PBE0-D3(BJ)//ωB97X-D3(BJ) predicts that the gas-phase dissociative ionization e⁻ + AlMeF2 → AlMeF + F⁺ + 2 e⁻ (remark: not checked against measurements) has a thermochemical threshold Eth(0 K) of 23.97 eV.

r2SCAN+rVV10 predicts that an unsupported 8-cation-layer Hf₀.₅Zr₀.₅O₂ (101) slab cleaved from the tetragonal P42/nmc phase (4 H₂O adsorbed on each side of the slab per 45 Å² cell, Hf and Zr on alternating planes, indexed to a 3.6 × 3.6 × 5.2 Å bulk cell) (remark: this method missed its lab check) has a surface energy per unit area (mean of both faces, relative to the crystal and free H2O at 0 K) of -0.29 J m⁻² and an adsorption energy per H₂O relative to the bare film (negative if favorable) of -1.264 eV.

transition-state theory on ωB97M-V//r2SCAN+rVV10 gives the reaction [C6H5N]H* + HfCl4 → [C6H5N]HfCl3* + HCl at a full inhibitor layer of aniline (bound by aniline + OH* → C6H6N* + H2O; 4.5 per nm²), less one molecule per cell, on a-Al₂O₃ (7.2 OH/nm²) (lateral cell area 1.11 nm², under 10 Pa of gas) (remark: not checked against measurements; one patch of a glass that a learned potential made; the slab has a lower form; with estimated vibrations) a log10(r_net / s⁻¹) per site at 150 °C, competing reactions neglected of -8.2, a log10(r_net / s⁻¹) per site at 250 °C, competing reactions neglected of -4.1 and a log10(r_net / s⁻¹) per site at 350 °C, competing reactions neglected of -1.4.

r²SCAN gives B2 ScAl (r2SCAN-optimized geometry) a vF (Fermi-surface average) of 5.39 ×10⁵ m/s.

PBEsol (partly with r2SCAN force constants) + T-matrix and Boltzmann transport predicts that Clᵢ in Si (defects of charge +1 at 1×10²⁰ cm⁻³, 300 K, single-mode relaxation time approximation, no scattering by free electrons or holes) (remark: the same calculation in r2SCAN missed its lab check on dopants that give free carriers; from a small supercell, whose images affect the defect strongly; rough, as an atom is too loosely held to be harmonic) has a ν at 50% cumulative κL of 1.7 THz and a mean free path below which phonons carry 50% of the heat of 1100 nm.

harmonic transition-state theory on r2SCAN+rVV10//rev-vdW-DF2 gives the reaction AlH2(N(CH3)2)* → AlH(N(CH3)2)* + H* on Al/Sc-terminated Al3Sc(111) (remark: the same calculation in rev-vdW-DF2 missed its lab check on barriers) a log₁₀ of the forward rate constant kf (s⁻¹) at 200 °C of 11.3, a log₁₀ of the forward rate constant kf (s⁻¹) at 300 °C of 11.8, a log₁₀ of the forward rate constant kf (s⁻¹) at 400 °C of 12.1, a common logarithm of the rate constant of the back reaction in s⁻¹ per site, at 300 °C and unit coverages of 9.0 and a log10 γ at 300 °C, γ = reaction probability per gas-surface collision of 0.0.

ωB97M-V//ωB97X-D3(BJ) predicts that gaseous Rh(O2CH)2 (name: bis(formato)rhodium) (remark: a ground state's spin is unsure) has an E(cation//cation) − E(cation//neutral) of -0.29 eV.

r2SCAN on HSE06 geometries predicts that the Mg_Si–C_O pair in α-quartz SiO₂ (No. 154) (net charge 0, spin quantum number 1, approx. C1 local symmetry) (remark: the ground state is unsure) has a total net spin on carbon atoms of 1.57 electrons, a total net spin on magnesium atoms of 0.01 electrons, a total net spin on oxygen atoms of 0.32 electrons and a total net spin on silicon atoms of 0.10 electrons.

HSE predicts that Mnᵢ in m-ZrO₂ (at the global minimum of its migration energy profile) (remark: a rival form or path lies close; not checked against measurements) has a relaxation volume at charge +3, Fermi level at the top of the valence band of 9.5 Å³ and a ΔV_rel (q = +3, EF = EC) of 7.8 Å³.

r2SCAN+rVV10 gives a single Ru adatom on two layers of pseudomorphic Zn on Cu(111) (remark: not checked against measurements; the adatom is metastable, as it's lower once it enters or rearranges the surface; functionals disagree on its spin; the added element's arrangement is assumed) a hopping barrier along the easiest diffusion direction of 0.564 eV.

LAK ΔSCF on r2SCAN geometries gives an O atom (bonded to 2 Hf at 2.03 to 2.08 Å and 1 W at 2.04 Å; 2.1 Å into the orthorhombic Hf0.5Zr0.5O2 from the electrode's outer plane that the polarization points towards) in a stack of slab of orthorhombic Hf₀.₅Zr₀.₅O₂ between the (001) faces of two tungsten electrodes (remark: atoms' shifts narrowly missed their lab check; one small model of the interface; the shift's zero is unsure by a few tenths of an eV) an O 1s binding energy minus its mean in orthorhombic Hf₀.₅Zr₀.₅O₂ at a distance of 3 to 5.5 Å from the metal of -0.22 eV.

r2SCAN ΔSCF on r2SCAN+rVV10 geometries predicts that a C atom (bonded to 2 H, N and C; one of 2 alike) of intact adsorbed SiMe3(NEt2) on bare (110)-oriented molybdenum surface (at a coverage of 0.89/nm²) (remark: not checked against measurements) has a core-level C 1s binding-energy shift (relative to C bonded to 2 H, N and C in gaseous SiMe3(NEt2), after adding the adsorbate-free surface's work function) of -0.47 eV, an initial-state part of the C 1s shift (relative to C bonded to 2 H, N and C in gaseous SiMe3(NEt2), after adding the adsorbate-free surface's work function) of 1.98 eV and a final-state (screening) part of the C 1s shift (relative to C bonded to 2 H, N and C in gaseous SiMe3(NEt2), after adding the adsorbate-free surface's work function) of -2.45 eV.